Calculations on K2Ag(SeO4)2 in C2/m with DFT-r2SCAN yield a cell volume per atom of 14 Å^3/atom.
Calculations on Sm3Mg2N5S2 in P4/nmm, no. 129 with r²SCAN+rVV10 yield a cell volume per atom of 17 Å^3/atom.
With r²SCAN+rVV10, we obtain for BiBeCl5 in C2/m, no. 12 a cell volume per atom of 26 Å^3/atom.
Calculations on RuZn2H6 in Fm-3m with DFT-r2SCAN yield a cell volume per atom of 7 Å^3/atom.